Compound; Symmetry; Theory; Energy separation ΔE to the next valence band [eV]
Ca2ZnMoO6; P21/c; DFT-r2SCAN; 0.00